Computed values

Formula; Space group; Case; Functional; Remark; Substitution energy [eV]
ScCo; Pm-3m; Al substituting for Co, 1 in 16; r²SCAN+rVV10; -; -0.46
tetragonal Pt4Ti4GeSi3; I-42m, No. 121; As_Si (site 2 of 2), substitution level 1/6; DFT-HSE06; doubtful: it includes the strain energy of another functional's geometry; 1.29
orthorhombic PtCaSb; Pnma, No. 62; Si_Sb, substitution level 1/8; DFT-r2SCAN; -; 0.13
triclinic Zr5HfN5; P-1, No. 2; Mo_Zr (site 3 of 3), substitution level 1/15; DFT-HSE06; -; 2.67
tetragonal GaAgPt2; P4/mmm, No. 123; Ge_Ga, substitution level 1/8; DFT-PBEsol; -; 0.81
layered hexagonal MoMgN2; -; Na_Mo, substitution level 1/8; DFT-HSE06; doubtful: it includes the strain energy of another functional's geometry; 7.27
HfZr4TiN6; P4mm; Se substituting for N (site 6 of 6), 1 in 24; PET-OMat-S (machine-learned potential); -; 4.63
trigonal AlIn5P5Sb; P3m1, No. 156; S_P (site 2 of 5), substitution level 1/15; r²SCAN+D3(BJ); doubtful; 0.21